Formula, Symmetry, Functional, CIE 1976 lightness, CIELAB red-green coordinate a*, Color parameter b*, Chroma C*
TaAu5, C2/m, r²SCAN, 79, 1, 7, 8
Li3Rh2Ga3 intermetallic, R3m, r²SCAN, 81, 0.00, 9, 9
YRh4In6 intermetallic, I-42m, r²SCAN, 77, 2, 8, 8
Mg3RuRh2In3 intermetallic, P-62m, r²SCAN, 78, 2, 1, 2
scandium aluminum germanide (Sc2AlGe2), C2/m, r²SCAN, 77, 0.00, 1, 1
Ta2NbPt8 intermetallic, C2/m, r²SCAN, 79, 1, 0.00, 1
zirconium nitride (Zr3N), R-3c, r²SCAN, 78, 1, 4, 4
yttrium platinum copper germanide (Y2Pt4CuGe3), P-4m2, r²SCAN, 73, 4, 6, 8
Ni2IrPt intermetallic, R-3m, r²SCAN, 88, 0.00, 5, 5
Zr3NiRh2Ga3 intermetallic, P-62m, r²SCAN, 79, -2, 1, 2
ZrTiMn intermetallic, Imma, r²SCAN, 80, -4, 7, 8
Sr2NiGa, R3m, r²SCAN+rVV10, 82, -3, 6, 7
LaMgAg2In2 intermetallic, P-3m1, r²SCAN, 77, -2, 1, 2
lanthanum rhodium telluride (La5RhTe4), I4/mmm, r²SCAN+rVV10, 55, 5, -7, 8
zirconium niobium carbide (ZrNb5C5), C2/m, r²SCAN, 77, -1, 6, 6
Sc5Ge3S, P6_3/mcm, r²SCAN, 75, -1, 3, 3